First-principles data

Q: What does DFT-HSE06 give for a CoCu₅Ti₆(010) slab [Cmm2] (film 6.5 angstroms in thickness) (remark: doubtful: it includes the strain energy of another functional's geometry)?
A: The γ_surf is 1.82 J m-2.

Task: estimate the DFT-r2SCAN result for InNiSn [F-43m].
Answer: D(E) averaged from about 0.4 eV below to about 0.4 eV above E_F 0.395 states/eV per atom and energy of mixing ΔE_mix (reference states: NiSn₂ and NiIn₂, both in space group Fm-3m) -41.43 meV atom⁻¹

Q: What does DFT-HSE06 give for HfO₁₁Sr₄Ti₃ [Pm] (remark: doubtful)?
A: The calculated electronic band gap is 0.22 eV.

Task: estimate the PET-MAD-S 1.6 (machine-learned potential) result for BiGePt₂ [Pbcm].
Answer: bulk elastic modulus 119 GPa

Task: estimate the r2SCAN+SOC result for Cd substituting for Pd in LaPd2Ge [Pnma] (1 in 16).
Answer: D(E) averaged from about 0.4 eV below to about 0.4 eV above E_F 0.417 states/eV per atom

Q: What does rev-vdW-DF2 give for BaGa₆Pd [P4/mmm]?
A: The D(E) averaged from about 0.4 eV below to about 0.4 eV above E_F is 0.327 states/eV per atom.

Task: estimate the PBEsol+DMFT result for AgCaCu₂Ni₂ [Imm2].
Answer: largest local d moment surviving at long times in the paramagnet 0.191 Bohr magnetons, max. instantaneous d moment 0.950 Bohr magnetons and ratio of the quasiparticle effective mass to the band mass 1.614

Task: estimate the DFT-HSE06 result for an Al substitutional on Co in Co₄TaZr [F-43m] (on 1 of 16 sublattice sites).
Answer: D(E) averaged from about 0.4 eV below to about 0.4 eV above E_F 0.496 states/eV per atom, near-E_F spin polarization 36.32 %, total spin moment per cell 18.18 Bohr magnetons and largest single-site spin moment (m_max) 1.777 Bohr magnetons